We ran LDA on BaSrCu₂As₂ in No. 164 (on the lattice of BaSrPt2As2) and found that its near-Fermi-level density of states (DOS, window half-width ≈ 0.2 eV) is 0.218 states/eV per atom.
When NiCuGa in No. 38 is calculated with HSE12s (remark: doubtful: the k-mesh, or the interpolation on it, may be too coarse), the near-Fermi-level density of states (DOS, window half-width ≈ 0.2 eV) is 0.315 states/eV per atom.
We ran PBEsol on HfNb₃P₄ in No. 221 (remark: doubtful) and found that its near-Fermi-level density of states (DOS, window half-width ≈ 0.2 eV) is 0.751 states/eV per atom.
When orthorhombic osmium diboride (+2% biaxial strain in the (001) plane) is calculated with HSE06, the near-Fermi-level density of states (DOS, window half-width ≈ 0.2 eV) is 0.134 states/eV per atom, the E(ε) − E(0) is 15.75 meV per atom and the half-trace of the in-plane stress tensor (compression negative) is 13.34 GPa.
When MoVS₂Se₂ in No. 156 (at 2 GPa) is calculated with BEEF-vdW, the near-Fermi-level density of states (DOS, window half-width ≈ 0.2 eV) is 0.238 states/eV per atom, the spin polarization near EF is -56.35 % and the largest single-site spin moment (m_max) is 0.866 μB.
When ZnAl2SnBi4 in I-42m is calculated with r²SCAN, the near-Fermi-level density of states (DOS, window half-width ≈ 0.2 eV) is 0.029 states/eV per atom.
When YSnN₂ in No. 166 is calculated with PBEsol, the near-Fermi-level density of states (DOS, window half-width ≈ 0.2 eV) is 0.729 states/eV per atom, the average band velocity magnitude at EF is 2.834 10⁵ m/s, the Voigt–Reuss–Hill shear modulus is 68.29 GPa, the polycrystalline Young's modulus (Hill) is 176.1 GPa, the second-order elastic constant C11 is 234.7 GPa and the second-order elastic constant C12 is 70.81 GPa.
When HfCr₅Ga₂ in No. 115 is calculated with HSE06, the near-Fermi-level density of states (DOS, window half-width ≈ 0.2 eV) is 0.448 states/eV per atom.
We ran LDA on Hf₂Mn₃Ga in No. 166 (-0.5% biaxial strain in the (0001) plane) and found that its near-Fermi-level density of states (DOS, window half-width ≈ 0.2 eV) is 0.981 states/eV per atom, its E(ε) − E(0) is 0.910 meV per atom and its half-trace of the in-plane stress tensor (compression negative) is -1.973 GPa.
When HfNbNi in No. 46 is calculated with SCAN, the near-Fermi-level density of states (DOS, window half-width ≈ 0.2 eV) is 0.997 states/eV per atom.
When LaCu₃B in No. 221 is calculated with MGGAC, the near-Fermi-level density of states (DOS, window half-width ≈ 0.2 eV) is 0.563 states/eV per atom.
When Ra2ZnSO6 in Fm-3m is calculated with revTPSS, the near-Fermi-level density of states (DOS, window half-width ≈ 0.2 eV) is 0.400 states/eV per atom.
We ran v2-sregTM on AuInTe₄ in No. 12 and found that its near-Fermi-level density of states (DOS, window half-width ≈ 0.2 eV) is 0.503 states/eV per atom.
When TaMoAu₂ in No. 65 is calculated with optB88-vdW, the near-Fermi-level density of states (DOS, window half-width ≈ 0.2 eV) is 0.880 states/eV per atom and the average band velocity magnitude at EF is 4.199 10⁵ m/s.
We ran HSE06 on Zn₃Al in No. 12 (+1% biaxial strain in the (010) plane) and found that its near-Fermi-level density of states (DOS, window half-width ≈ 0.2 eV) is 0.266 states/eV per atom and its average band velocity magnitude at EF is 14.52 10⁵ m/s.
We ran HSE06 on LaAg2Al2 in I4/mmm and found that its near-Fermi-level density of states (DOS, window half-width ≈ 0.2 eV) is 0.448 states/eV per atom.